Calculated properties

[r2SCAN] ZrC in Fm-3m, No. 225, Ir diffusing by the vacancy mechanism, substitutional on the Zr site, paired with V_Zr (remark: not checked against measurements; a lower path may be missing; activation energies built on it missed their lab check): migration barrier (in all three dimensions) = 5.27 eV, top of the highest hop in which the guest moves (above the lowest guest-vacancy pair) = 5.05 eV